Simulation summary

Within r2SCAN, CaPdZnGa (R3m) is found to have an E<sub>f</sub> of -0.57 eV atom⁻¹.

Ni<sub>5</sub>Rh<sub>5</sub>Ir<sub>2</sub> (C2/m, #12) was studied in r2SCAN, where its E<sub>f</sub> equals 0.03 eV atom⁻¹.

Within r2SCAN+rVV10, AgFe<sub>2</sub>GaTe<sub>4</sub> (I-42m, #121) is found to have an E<sub>f</sub> of -0.12 eV atom⁻¹.

Within r2SCAN, Sr3Pd2Ga (Pnma) is found to have an E<sub>f</sub> of -0.57 eV atom⁻¹.

Within r2SCAN, LaPd<sub>9</sub>Sn<sub>2</sub> (P4/mmm, #123) is found to have an E<sub>f</sub> of -0.59 eV atom⁻¹.

Within r2SCAN+U, LiCu2UCl8 (P-1) is found to have an E<sub>f</sub> of -1.47 eV atom⁻¹.

Cs<sub>2</sub>RbUSe<sub>4</sub> (P2/m, #10) was studied in r2SCAN+rVV10, where its E<sub>f</sub> equals -1.46 eV atom⁻¹.

Cs2LiCoO4 (Fddd) was studied in r2SCAN+U, where its E<sub>f</sub> equals -1.39 eV atom⁻¹.